Computed values

| compound | symmetry | functional | result |
|---|---|---|---|
| BiO₆RhTi | P312, No. 149 | r2SCAN | mean phonon frequency (Bi) 117 cm-1; mean phonon frequency (Rh) 246 cm-1; mean phonon frequency (Ti) 239 cm-1; mean phonon frequency (O) 412 cm-1 |
| Cs₃F₉Ga₂ | P6₃/mmc, No. 194 | r2SCAN | mean phonon frequency (Cs) 64 cm-1; mean phonon frequency (Ga) 246 cm-1; mean phonon frequency (F) 282 cm-1 |
| 3R-CaSi₂ | - | r2SCAN | mean phonon frequency (Ca) 177 cm-1; mean phonon frequency (Si) 285 cm-1 |
| Co₂NiO₄Si | Cm, No. 8 | r2SCAN+U | mean phonon frequency 379 cm-1; Debye temperature of the mean phonon frequency 727 K; widest phonon gap 266 cm-1; zero point energy 70.5 meV/atom; isochoric specific heat at 298 K 0.553 J/(g K) |